With transition-state theory on optB88-vdW//r2SCAN+rVV10, we obtain for the reaction O-[C3H9Si]* + MoCp2H2 → O-MoH(C5H5)2* + [C3H9Si]H (MoCp2H2 = bis(cyclopentadienyl)dihydridomolybdenum) at a full inhibitor layer of (dimethylamino)trimethylsilane (bound by SiMe3(NMe2) + H* → SiC3H9* + C2H7N; 2.8 per nm²) on amorphous SiO2 with 4.1 OH per nm² (1.45 nm² cell, gas at 10 Pa) (remark: not checked against measurements; a spectator ligand has slipped on or left its metal; one patch of a glass that a learned potential made; the slab has a lower form; with estimated vibrations) a base-10 logarithm of the per-site net rate in s⁻¹ at 150 °C, assuming no competing reactions of -32.6, a base-10 logarithm of the per-site net rate in s⁻¹ at 250 °C, assuming no competing reactions of -26.4 and a base-10 logarithm of the per-site net rate in s⁻¹ at 350 °C, assuming no competing reactions of -22.2.
Calculations on the reaction N-[C6H12BO2]* + MoCl5 → N-MoCl4* + [C6H12BO2]Cl at a full inhibitor layer of pinacolborane (bound by HBpin + H* → BC6H12O2* + H2; 1.7 per nm²) on amorphous Si3N4 with 4.3 NH2 and 4.3 NH per nm² (1.16 nm² cell, gas at 10 Pa) with transition-state theory on HSE06-D3(BJ)//r2SCAN+rVV10 (remark: not checked against measurements; its edge-sharing tetrahedra may be unusually reactive; its electronic state is in doubt; one patch of a glass that a learned potential made; the slab has a lower form; with estimated vibrations) yield a base-10 logarithm of the per-site net rate in s⁻¹ at 250 °C, assuming no competing reactions of -13.3, a base-10 logarithm of the per-site net rate in s⁻¹ at 400 °C, assuming no competing reactions of -10.6 and a base-10 logarithm of the per-site net rate in s⁻¹ at 550 °C, assuming no competing reactions of -8.8.